Calculated properties

a test of r2SCAN+U's magnetic order (no splitting calculated) gives beta-iron(II) molybdate (space group C2/m, no. 12) (remark: not an altermagnet) an average altermagnetic spin splitting (HSE06) of 0.000 eV.
a fit to the RPA's screening (on r2SCAN's bands) predicts that diphosphorus pentoxide (P2O5) (space group C2, no. 5) has a range-separation parameter μ of 1.42 Å⁻¹.
r2SCAN+rVV10 gives SbBSeS3 (space group P-1, no. 2) a volume of 23.4 Å³ per atom.
r2SCAN+rVV10 gives Th3Sb3As(12-32) (space group R3c, no. 161) (remark: may be polar) a surface energy per unit area of 1.21 J m⁻².
DFT (r2SCAN) predicts that Rb2Pt3TiI6Cl6 (space group P-1, no. 2) has a calculated density of 4.98 g/cm³, a ΔE vs. competing phases of 51 meV atom⁻¹ and a crystal binding energy relative to isolated atoms of 3.25 eV/atom.
LAK predicts that CsRbK4P2 (space group R-3m, no. 166) has an E_f of -0.32 eV/atom.
r2SCAN with spin-orbit coupling in second variation predicts that Mn2Te3 (space group P-31c, no. 163) has a μ_orb of the most magnetic atom (r2SCAN) of 0.033 μB.
r2SCAN+rVV10 gives Ag2Ta2Se5 (space group P21/m, no. 11) an E_f of -0.58 eV/atom.